crystal  space group  case  functional  result
RhCu₄Al₇  Cmm2  under 16 GPa pressure  r2SCAN  lattice constant a 4.533 Å; lattice constant b 8.136 Å; lattice constant c 8.269 Å; density 5.946 g/cm³; mean distance to the nearest neighbour 2.359 Å; mean distance from the Rh site to its first shell of neighbours 2.326 Å
Ta₃W₂Mo  Cmmm  (100) biaxial strain, ε = -1%  r2SCAN  lattice constant a 4.629 Å; lattice constant b 13.53 Å; lattice constant c 6.380 Å; density 16.73 g/cm³; mean distance to the nearest neighbour 2.759 Å; shortest distance from W to its first shell of neighbours 2.760 Å